* ordered Ge₀.₂₅Si₀.₇₅C (space group P4̄3m): DFT-PBEsol atomic volume 11 Å³ per atom
* FeMo₂ (space group Fmmm): EAM (force field) atomic volume 14 Å³ per atom